First-principles data

Calculations on Cu₂Cs₃I₅ [#62] with derived from HSE06, and from the study of self-trapping (r2SCAN+rVV10, with the carrier's self-interaction removed) yield a calculated band gap less the depth of the self-trapped hole's level of 3.13 eV.
Calculations on PbCl₂ (lead dichloride) [#225] with derived from HSE06, and from the study of self-trapping (r2SCAN, with the carrier's self-interaction removed) yield a calculated band gap less the depth of the self-trapped hole's level of 1.88 eV.
Calculations on BaI₂ (barium diiodide) [#225] with derived from HSE06, and from the study of self-trapping (r2SCAN, with the carrier's self-interaction removed) yield a calculated band gap less the depth of the self-trapped hole's level of 2.62 eV.
Calculations on antifluorite dipotassium sulfide with derived from HSE06, and from the study of self-trapping (r2SCAN, with the carrier's self-interaction removed) yield a calculated band gap less the depth of the self-trapped hole's level of 2.39 eV.
With derived from HSE06, and from the study of self-trapping (r2SCAN, with the carrier's self-interaction removed), we obtain for antifluorite sodium monoxide a calculated band gap less the depth of the self-trapped hole's level of 2.29 eV.
Calculations on InCs₃I₄ [#160] with derived from HSE06, and from the study of self-trapping (r2SCAN+rVV10, with the carrier's self-interaction removed) yield a calculated band gap less the depth of the self-trapped hole's level of 1.43 eV.